Calculated properties

Crystal & Symmetry & Case & Method & Result \\
\hline
CdBeTe2 & I-42d, No. 122 & cobalt at the cadmium position & r2SCAN+rVV10 with HSE06 band edges & zero phonon line (hole capture at charge -1) 1.49 eV; relaxation energy (hole capture at charge -1) 0.17 eV; mean phonon energy (hole capture at charge -1) 30 meV; lower bound on the Huang Rhys factor (hole capture at charge -1) 5.7; classical barrier to nonradiative capture (hole capture at charge -1) 2.52 eV; emission peak if radiative (hole capture at charge -1) 1.32 eV \\
Rb4Th2(P2Se6)3 & P-1, No. 2 & bromine at the selenium position, site 2i at 0.27 0.03 0.98 & r2SCAN+rVV10 with HSE06 band edges & zero phonon line (hole capture at charge 0) 1.23 eV; relaxation energy (hole capture at charge 0) 0.76 eV; mean phonon energy (hole capture at charge 0) 14 meV; lower bound on the Huang Rhys factor (hole capture at charge 0) 54.8; classical barrier to nonradiative capture (hole capture at charge 0) 0.07 eV; emission peak if radiative (hole capture at charge 0) 0.48 eV \\
SrCuSF & P4/nmm, No. 129 & antisite fluorine on the sulfur sublattice & r2SCAN with HSE06 band edges & zero phonon line (hole capture at charge 0) 1.61 eV; relaxation energy (hole capture at charge 0) 0.98 eV; mean phonon energy (hole capture at charge 0) 17 meV; lower bound on the Huang Rhys factor (hole capture at charge 0) 59.5; classical barrier to nonradiative capture (hole capture at charge 0) 0.10 eV; emission peak if radiative (hole capture at charge 0) 0.63 eV \\
monoclinic Y2O3 & C2/m, No. 12 & magnesium at the yttrium position, site 4i at 0.47 0 0.19 & r2SCAN with HSE06 band edges & zero phonon line (electron capture at charge 0) 4.59 eV; relaxation energy (electron capture at charge 0) 1.36 eV; mean phonon energy (electron capture at charge 0) 53 meV; lower bound on the Huang Rhys factor (electron capture at charge 0) 25.8; classical barrier to nonradiative capture (electron capture at charge 0) 1.91 eV; emission peak if radiative (electron capture at charge 0) 3.23 eV \\